DFT results

intermetallic Fe$_2$CoAl (space group Immm, No. 71) / r2SCAN meta-GGA / magnetic moment 1.6 μB per atom
KLi3U4S12 (space group Im-3) / r2SCAN meta-GGA / magnetic moment 0.0 μB per atom
strontium aluminum chromium oxide (SrAlCr$_2$O$_8$) (space group Cm, No. 8) / r²SCAN+U / magnetic moment 0.1 μB per atom
intermetallic La$_7$Y$_2$ (space group P$\bar{6}$2m, No. 189) / r2SCAN meta-GGA / magnetic moment 0.0 μB per atom
rubidium silver rhenium bromide (RbAg$_2$ReBr$_8$) (space group P$\bar{1}$, No. 2) / r²SCAN+rVV10 / magnetic moment 0.0 μB per atom
indium vanadium telluride (InV$_4$Te$_8$) (space group F$\bar{4}$3m, No. 216) / r²SCAN+rVV10 / magnetic moment 0.5 μB per atom
intermetallic CoPdPt$_2$ (space group R$\bar{3}$m, No. 166) / r2SCAN meta-GGA / magnetic moment 0.8 μB per atom
GdB$_3$O$_6$ (gadolinium metaborate) (space group C2/c, No. 15) / r2SCAN meta-GGA / magnetic moment 0.7 μB per atom
barium copper manganese sulfide (BaCuMnS$_3$) (space group Cmcm, No. 63) / r2SCAN meta-GGA / magnetic moment 0.7 μB per atom
A15 V$_3$Au / r2SCAN meta-GGA / magnetic moment 0.0 μB per atom
RaY2Mn2O7 (space group I4/mmm) / r²SCAN+U / magnetic moment 0.7 μB per atom
CuIn$_2$GeO$_6$ (space group P1, No. 1) / r2SCAN meta-GGA / magnetic moment 0.0 μB per atom